wurtzite-stannite Cu2ZnSiS4, Br replacing S (site 1 of 3), 1/16 substitution; HSE; a 7.354 angstrom; lattice constant b 6.607 angstrom; unit-cell parameter c 6.192 angstrom; average distance from the impurity site to the 4 nearest atoms 2.604 angstrom; volume change per atom 2.590 %
triclinic Ca2Ru3O8 in P1, triclinic; r²SCAN; a 4.956 angstrom; lattice constant b 6.208 angstrom; unit-cell parameter c 6.337 angstrom
orthorhombic GaAl4Se7 in Pmn21, orthorhombic; r²SCAN; a 15.62 angstrom; lattice constant b 6.628 angstrom; unit-cell parameter c 6.366 angstrom
Ba3NiO4 in R-3c, K substituting for Ba, 1 in 12; r²SCAN; a 7.834 angstrom; unit-cell parameter c 16.64 angstrom; average distance from the impurity site to the 7 nearest atoms 2.906 angstrom; volume change per atom 0.005 %
monoclinic NbMo2Se4Te2 in Cm, monoclinic; r2SCAN+D3(BJ); a 13.44 angstrom; lattice constant b 3.447 angstrom; unit-cell parameter c 10.24 angstrom; crystal density 6.971 g/cc; avg. NN distance r_NN 2.582 angstrom; angle β between the conventional lattice vectors a and c 120.7 degrees
monoclinic BaCO3 in P21/m, Ge substituting for C, 1 in 8; HSE; a 4.555 angstrom; lattice constant b 5.383 angstrom; unit-cell parameter c 7.045 angstrom; average distance from the impurity site to the 3 nearest atoms 1.677 angstrom; volume change per atom 2.489 %
monoclinic Sb3Te2Se2 in C2/m, monoclinic; r²SCAN; a 14.15 angstrom; lattice constant b 4.227 angstrom; unit-cell parameter c 7.426 angstrom; angle β between the conventional lattice vectors a and c 95.32 degrees
monoclinic ScTaS4 in P2/m, monoclinic, As replacing S (next to 2 Sc and 1 Ta), 1/16 substitution; r2SCAN+D3(BJ); a 5.698 angstrom; lattice constant b 3.535 angstrom; unit-cell parameter c 6.229 angstrom; average distance from the impurity site to the 3 nearest atoms 2.643 angstrom; volume change per atom -0.735 %